DFT results

We ran transition-state theory on optB88-vdW//r²SCAN+rVV10 (no better than guessing on published processes) on the initial uptake of Mo(CO)6 with no inhibitor on bare Mo(110) versus amorphous SiO2 with 4.1 F per nm² (partial pressure of the precursor: 10 Pa) (remark: r2SCAN+rVV10 missed its lab check on sticking probabilities; first steps on ideal surfaces, not a film's selectivity; one patch of a glass that a learned potential made; the slab has a lower form; this approach missed its lab check on selectivity; uptake on Mo(110) may be too high; uptake on fluorinated SiO2 may be too low) and found that its log10 of the uptake rate on Mo(110) over that on fluorinated SiO2 (150 °C) is 12.9, its log10 of the uptake rate on Mo(110) over that on fluorinated SiO2 (250 °C) is 10.9 and its log10 of the uptake rate on Mo(110) over that on fluorinated SiO2 (350 °C) is 9.6.